DFT results

TiMg in Pm-3m, (110) surface, 7.1 Å film | GGA-PBEsol | electronic DOS in a window of about ±0.2 eV centered on the Fermi energy 1.717 states/eV per atom
NbSi6C7 in R3m | MACE-MPA-0 (machine-learned potential) | G_H 127.5 GPa | VRH-averaged elastic modulus E 316.7 GPa | elastic constant C11 402.8 GPa | elastic constant C12 112.6 GPa | elastic constant C13 92.85 GPa | elastic constant C33 436.6 GPa